[r²SCAN] orthorhombic Zn4HfY [Pmmm, no. 47]: ⟨V_Bader⟩(Y) = 15.6 Å3, ⟨V_Bader⟩(Hf) = 16.6 Å3, ⟨V_Bader⟩(Zn) = 18.9 Å3
[r²SCAN] hexagonal Ga3MnCa2 [P63/mmc, no. 194]: principal component of the electric field gradient at the calcium site = 1.54 ×10²¹ V/m², EFG asymmetry (Ca) = 0.11, magnitude of e²qQ/h at the Ca site = 1.52 MHz, max. NQR freq. (Ca) = 0.326 MHz, principal component of the electric field gradient at the manganese site = -1.72 ×10²¹ V/m², EFG asymmetry (Mn) = 0.03
[r²SCAN] monoclinic V2Ti4C3S3 [C2/c, no. 15]: DOS at the Fermi level = 0.40 per eV per atom
[r²SCAN] monoclinic KYC2O6 [C2/c, no. 15]: m*_DOS (electrons) = 1.4 m_0, conduction-band effective DOS at 300 K = 4.2e+19 cm⁻³, E_CB2 − E_CB1 = 0.25 eV, effective mass (holes) = 3.3 m_0, DOS effective mass m*_DOS (holes) = 4.3 m_0, effective density of states for holes at T = 300 K = 2.2e+20 cm⁻³
[r2SCAN+rVV10] trigonal ZrTeS [P3m1, no. 156]: σ_abs/V for a small spherical nanoparticle in water at λ = 400–700 nm = 18 μm²/μm³, σ_abs/V for a small spherical nanoparticle in water at λ = 700–1350 nm = 2.1 μm²/μm³
[r²SCAN] tetragonal Rh3TaTi2 [P4/mmm, no. 123]: ε″ (interband, 0.5 eV) = 76, ε″ (interband, 0.75 eV) = 45, ε″ (interband, 1 eV) = 32, ε″ (interband, 1.25 eV) = 28, ε″ (interband, 1.5 eV) = 27, ε″ (interband, 2 eV) = 24
[r2SCAN with spin–orbit coupling] monoclinic Cd3Tl2Cl8 [C2/m, no. 12]: VB spin splitting = 0.00 meV, linear spin-splitting coefficient for holes = 0.00 eV Å, conduction-band spin splitting Δ_c = 0.00 meV, spin-splitting coefficient α_CB = 0.00 eV Å
[r²SCAN] rhombohedral KSeF6 [R-3m, no. 166]: largest magnetic moment from the spin density integrated over an atomic sphere = 0.16 μB
[r2SCAN+rVV10] hexagonal PrLaH2Cl4 [P-6m2, no. 187]: in-plane electron effective mass m*_ab = 3.2 m_0
[r²SCAN] tetragonal Pd9CoCr2 [P4/mmm, no. 123]: largest magnetic moment from the spin density integrated over an atomic sphere = 3.40 μB
[r²SCAN] tetragonal Co2MgSi [P4/mmm, no. 123]: bare conduction-electron plasma energy E_p = 4.10 eV, minimum Drude plasma frequency over polarization directions = 3.90 eV, lowest plasmon energy ħω_pl = 19.04 eV, plasmonic FOM (−Re ε/Im ε) at 633 nm = 0.08, solar absorptance α_s (opaque) = 46 %, luminous transmittance T_lum for a 10 nm thin film = 27 %
[r2SCAN with spin–orbit coupling] cubic SnFe4Ti [F-43m, no. 216]: m_L(Ti) with spins along the a direction = -0.022 μB, m_L(Fe) with spins along the a direction = 0.044 μB, m_L(Sn) with spins along the a direction = 0.004 μB